Computed values

Be3ZnSTeSe2 [Cm]
functional: HSE03
remark: doubtful: it includes the strain energy of another functional's geometry
mixing enthalpy with respect to R3m Be3ZnSSe3 and R3m Be3ZnSTe3: 22.13 meV/atom